First-principles data

[r²SCAN] CuRh₂Sc in #123: minimum Rh–Cu interatomic distance = 2.69 angstrom, minimum Sc–Rh interatomic distance = 2.69 angstrom
[r²SCAN+U] CoLi₈O₅F in #1: NV (300 K) = 8.2e+20 cm^-3, splitting between the top valence band and the next same-spin band = 0.08 eV, separation of the valence-band edges of the two spin channels = 0.00 eV
[r²SCAN] Al₂InBiS₆ in #15: zz component of the Bi electric-field-gradient tensor in its principal axis system = 6.59 ×10²¹ V/m², electric field gradient asymmetry η at the bismuth nucleus = 0.19, Bi quadrupolar coupling magnitude = 67.2 MHz, frequency of the uppermost Bi NQR line = 11.2 MHz, zz component of the In electric-field-gradient tensor in its principal axis system = -11.3 ×10²¹ V/m², electric field gradient asymmetry η at the indium nucleus = 0.28
[r²SCAN] Ir₃Ta₂B₅ in #44: DOS(EF) = 0.25 per eV per atom